First-principles data

Ba2RuAlO6 (Fm-3m, cubic), sheared by +3% between the [110] and [001] axes by LDA (remark: not the ground state) → density of states within about 0.2 eV of the Fermi level 0.436 states/eV per atom, spin polarisation near the Fermi level 13.73 %, largest spin moment on one atom 1.259 μB
Ti6CSb (R-3, rhombohedral) by HISS+SOC → density of states within about 0.2 eV of the Fermi level 0.334 states/eV per atom
cobalt digermanide (Fm-3m, cubic) by PBEsol → density of states within about 0.2 eV of the Fermi level 0.449 states/eV per atom, mean Fermi velocity 6.115 10⁵ m/s
Fe4Sn3 (I4/mmm, tetragonal) by PBEsol+SOC → density of states within about 0.2 eV of the Fermi level 0.787 states/eV per atom, largest spin moment on one atom 2.492 μB, largest orbital moment on one atom, in size 0.075 μB
Zr3Cu2 (I4/mmm, tetragonal) by HSE12s+SOC → density of states within about 0.2 eV of the Fermi level 0.700 states/eV per atom
Nb2Pd (Fmmm), +1% biaxial strain in the (100) plane, other dimensions held by PBEsol → density of states within about 0.2 eV of the Fermi level 0.731 states/eV per atom, mean Fermi velocity 4.988 10⁵ m/s, energy relative to the unstrained cell 4.334 meV/atom, mean in-plane stress, positive in tension 4.113 GPa
MgNi2Al (P4/mmm, tetragonal), using the MgPt2Al cell parameters by HSE06 → density of states within about 0.2 eV of the Fermi level 0.425 states/eV per atom, mean Fermi velocity 5.534 10⁵ m/s
Nb3Co4Cu (I4/mmm), on the lattice of Nb3Ru4Cu by PBEsol → density of states within about 0.2 eV of the Fermi level 0.817 states/eV per atom, spin polarisation near the Fermi level 67.96 %, largest spin moment on one atom 1.069 μB
TiPtCuIn (F-43m), on the lattice of TiNiCuIn by OFR2 → density of states within about 0.2 eV of the Fermi level 0.382 states/eV per atom, mean Fermi velocity 3.021 10⁵ m/s
LaYGa2Al2 (P-3m1) by BLYP → density of states within about 0.2 eV of the Fermi level 0.651 states/eV per atom
ZrTi2MoGe2 (P4mm, tetragonal) by rSCAN → density of states within about 0.2 eV of the Fermi level 0.606 states/eV per atom
Ca4CoCuAg2N2 (I4/mmm, tetragonal) by PBEsol → density of states within about 0.2 eV of the Fermi level 0.488 states/eV per atom, spin polarisation near the Fermi level -19.05 %, shear modulus (Hill average) 39.82 GPa, Young's modulus (Hill average) 101.1 GPa, elastic constant C11 100.0 GPa, elastic constant C12 52.47 GPa